Computed values

Q: What does HSE06-D3(BJ)//r²SCAN+rVV10 give for the etch step (*Si)2(*SiF)SiF + Cl2(g) → (*Si)2SiClF + *SiClF (Cl2 breaking the Si-Si dimer bond) on dimerized Si(100)-(2×1) with one terminal Si-F bond per dimer atom (A_cell = 1.18 nm²) (remark: its k-points omit Γ, so the gap may be too wide; the molecule's second half may instead land elsewhere or escape)?
A: The computed gap of the thin slab with its surface states (with the products adsorbed) is 1.92 eV.

Q: What does HSE06-D3(BJ)//r²SCAN+rVV10 give for the etch step (*O)SiF3 + ClF3(g) → *OClF2 + SiF4(g) (ClF3 breaking the last Si-O back bond; once the site has reacted with 1 HF) on α-quartz SiO2(0001) surface with 9.7 F atoms/nm² (A_cell = 1.44 nm²) (remark: one edge is a state of the slab's back)?
A: The computed gap of the thin slab with its surface states (before the step) is 7.73 eV, the highest occupied level of the slab (before the step, relative to vacuum) is -10.20 eV, the lowest unoccupied level of the slab (before the step, relative to vacuum) is -2.46 eV, the computed gap of the thin slab with its surface states (after the step, with any gaseous product gone) is 5.06 eV, the highest occupied level of the slab (after the step, with any gaseous product gone, relative to vacuum) is -10.04 eV and the lowest unoccupied level of the slab (after the step, with any gaseous product gone, relative to vacuum) is -4.98 eV.

Task: estimate the HSE06-D3(BJ)//r²SCAN+rVV10 result for the reaction N-Zr(C5H5)(NMe2)2* + NH3 + NH3 → N-Zr(C5H5)(NH2)(NMe2)* + HNMe2 + NH3 (co-reactant's ligand exchange; following N-H* + ZrCp(NMe2)3 → N-Zr(C5H5)(NMe2)2* + HNMe2; the grafted Zr is bonded to one NH of the surface) on β-phase Si3N4(0001) at coverages of 6.0 NH2 nm⁻² and 6.0 NH nm⁻² (A_cell = 1.50 nm²).
Answer: computed gap of the thin slab with its surface states (before the step) 4.11 eV, highest occupied level of the slab (before the step, relative to vacuum) -4.94 eV, lowest unoccupied level of the slab (before the step, relative to vacuum) -0.82 eV, computed gap of the thin slab with its surface states (at the transition state) 3.84 eV, computed gap of the thin slab with its surface states (after the step, with any gaseous product gone) 4.19 eV and highest occupied level of the slab (after the step, with any gaseous product gone, relative to vacuum) -5.02 eV

Task: estimate the HSE06-D3(BJ)//r²SCAN+rVV10 result for the etch step (*Ge)2(*GeH)Ge(OH) + HBr(g) → (*Ge)2(*GeH)GeBr + H2O(g) (HBr replacing OH) on Ge(100)-(2×1) fully covered by OH–Ge–Ge–H dimers, all oriented the same way within the row (reacting Ge with initial Ge–O 1.80 Å and Ge–Ge 2.44, 2.45, 2.52 Å, 1.80 Å bond cleaved, 1.28 nm² supercell) (remark: its k-points omit Γ, so the gap may be too wide; the saddle covers only a later part of the step).
Answer: computed gap of the thin slab with its surface states (at the transition state) 1.59 eV

Q: What does HSE06-D3(BJ)//r²SCAN+rVV10 give for the reaction O-H* + AlCl3 → O-AlCl2* + HCl (first ligand exchange) on chlorinated α-Al2O3(0001) (5.1 nm⁻² terminal Cl, 5.1 nm⁻² bridging OH) (A_cell = 1.37 nm²)?
A: The computed gap of the thin slab with its surface states (before the step) is 6.88 eV, the highest occupied level of the slab (before the step, relative to vacuum) is -9.46 eV, the lowest unoccupied level of the slab (before the step, relative to vacuum) is -2.58 eV, the computed gap of the thin slab with its surface states (after the step, with any gaseous product gone) is 6.34 eV, the highest occupied level of the slab (after the step, with any gaseous product gone, relative to vacuum) is -8.69 eV and the lowest unoccupied level of the slab (after the step, with any gaseous product gone, relative to vacuum) is -2.35 eV.